Calculated properties

Within r2SCAN, the TiNbCu<sub>2</sub>(100) surface (P2/m, monoclinic) (9.6 Å film) (remark: doubtful: it includes the strain energy of another functional's geometry) is found to have a surface energy of 2.24 J/m2.
Within PBE, a neutral Cu-on-Ag antisite in AgCuIn2Se4 (I-4) (32-atom cell, from the pure elements) is found to have a formation energy of -0.01 eV.
Within PBE, the (001) surface of TiCoSi (Pnma) (10.3 Å film) is found to have a work function of 3.74 eV.
Within PBEsol, the (11-20) surface of Mg2CdZnO4 (R-3m) (6.1 Å film) is found to have an electron affinity of 4.20 eV.
Within PBEsol, a neutral native Y interstitial in hexagonal Y<sub>2</sub>O<sub>3</sub> (P-3m1, trigonal) (30-atom cell) is found to have a largest shift of a host atom of 0.286 Å.
The (11-20) surface of CdSnTe3 (R3m) (4.4 Å film) was studied in PBE, where its electron affinity equals 3.95 eV.
WMo<sub>5</sub> (P2/m, monoclinic) was studied in PBE, where its density of states within about 0.4 eV of the Fermi level equals 0.612 states/eV per atom.
Within LDA, Ba<sub>3</sub>SrTaNbO<sub>9</sub> (P3m1, trigonal) is found to have a hole mass (harmonic mean over directions) of 1.738 m_e.